Calculated properties

interstitial hydrogen in amorphous gallium zinc oxide (Ga:Zn = 1:1), charge +1, hydroxyl configuration, O coordinated to Ga at 1.86 Å and Zn at 1.97 Å, second-nearest O to H at 1.75 Å by r2SCAN (remark: a learned potential made the glass; this method's wavenumbers just missed their lab check) => O-H stretching mode frequency (harmonic) 3292 cm^-1, d_O-H 0.986 Å, QTAIM charge of H 0.62 e
amorphous multicomponent oxide with In, Ga and Zn cations in a mole ratio of 3:1:1, Ga atom (with a share of the trapped electrons; neighbours O at 1.87, 1.91 and 1.92 Å; nearest metal In at 2.66 Å; 1.61 Å from the defect) at an O vacancy (charge 0; the missing O was bonded to 3 In and 1 Ga; nearest metals Ga at 1.6 Å, In at 1.8 Å, In at 2.4 Å, In at 2.7 Å and In at 3.4 Å) by LAK ΔSCF on r2SCAN geometries (remark: not checked against measurements; a learned potential made the glass) => Ga 2p binding energy relative to the average for gallium in the defect-free film -0.29 eV
single W adatom on a pseudomorphic W monolayer on Mo(110) by r2SCAN+rVV10 (remark: this method missed its lab check on metal adatoms; the added element's arrangement is assumed) => adatom adsorption energy E_ads (gas-phase atom as zero, negative if bound) -6.936 eV
bixbyite In2O3 [Ia-3], Ti on In's site next to interstitial O, charge 0, spin 1/2, on the In site with 6 O at a mean 2.19 Å, about C1 symmetry, nucleus: O with 1 Ti at 1.85 Å, 1 O at 2.04 Å and 1 In at 2.15 Å, part of the defect and with the most spin by r2SCAN on HSE06 geometries (remark: this charge is never the stable one) => ¹⁷O quadrupole coupling constant -6.90 MHz, Voronoi spin population of the atom 0.518 electrons
amorphous MoO3 with 4.1 × 10¹⁴ OH/cm² (model of Mo native oxide), reaction O-H* + Hf(NO3)4 → O-Hf(NO3)3* + HNO3, lateral cell area 1.46 nm², under 10 Pa of gas by transition-state theory on optB88-vdW//r2SCAN+rVV10 (remark: r2SCAN+rVV10 missed its lab check on sticking probabilities; a structure isn't fully relaxed; one patch of a glass that a learned potential made) => log10 of the site-normalized net reaction rate in s⁻¹ at 150 °C, with competing channels neglected 4.1, log10 of the site-normalized net reaction rate in s⁻¹ at 250 °C, with competing channels neglected 4.0, log10 of the site-normalized net reaction rate in s⁻¹ at 350 °C, with competing channels neglected 4.0, log10 of the site-normalized net reaction rate in s⁻¹ at 450 °C, with competing channels neglected 3.7
gaseous Ge(NH2)2, name: diamidogermanium by binary-encounter-Bethe (BEB) theory on Hartree-Fock orbitals with an ωB97M-V threshold (remark: not checked against measurements; its ionization threshold is unsure) => maximum of the total ionization cross section σ_ion(E) for electron collisions 8.67 Å², electron energy E_max at peak ionization cross section 69 eV
CaF2 [Fm-3m, #225], Li(Ca) defect by r2SCAN with HSE06 band edges (remark: such peaks were too low in GaN; this method missed its lab check on levels) => peak emission energy Eem for electron capture at charge 0 (if radiative) 4.89 eV
pristine RuAl (110) facet, N atom (in C4H11NSi; bonded to 2 C and Si, and to Al of the surface) of reacted SiH3(NEt2) (split into C4H11NSi (on Al and Ru) and 2 × H (on Ru)), surface coverage 1.00 nm⁻² by RPBE ΔSCF on r2SCAN+rVV10 geometries (remark: its lab check passed, but had no case like this; other products may be lower) => N 1s core-electron binding energy (CEBE) from EF on a scale anchored to one measured line 398.41 eV
gaseous F3NO, name: trifluoramine oxide by ωB97M-V//ωB97X-D3(BJ) (remark: not checked against measurements; spin-contaminated) => vertical detachment energy of the anion 5.44 eV
β-Ga2O3 (C2/m) with Se on 2.78% of the O sites (1.6×10²¹ cm⁻³), periodic array of neutral dopants, site beside 3 Ga (1 of them tetrahedral), at the undoped r2SCAN lattice, no spin-orbit coupling by LAK on r2SCAN geometries (remark: not checked against measurements) => host-band free-carrier density normalised to the dopant density 0.00
gaseous PtCl3 by PBE0-D3(BJ) => permanent dipole moment 0.15 D, highest occupied molecular orbital (HOMO) energy -8.11 eV, calculated HOMO-LUMO separation 2.56 eV, zero-point correction 8.8 kJ/mol, entropy at 298 K and standard pressure 353 J/(mol K), strongest IR band position (harmonic) 408 cm^-1
Ru(0001) (clean surface), (1-ethyl-1,4-cyclohexadiene)(ethylbenzene)ruthenium adsorbed on a full inhibitor layer of acetic acid (bound by AcOH → C2H3O2* + ½ H2; 7.6 per nm²), less one molecule per cell,, 1.57 nm² supercell by transition-state theory on optB88-vdW//r2SCAN+rVV10 (remark: not checked against measurements; with estimated vibrations) => decadic logarithm of the molecular desorption rate constant in s⁻¹ at 150 °C 10.9, decadic logarithm of the molecular desorption rate constant in s⁻¹ at 250 °C 12.5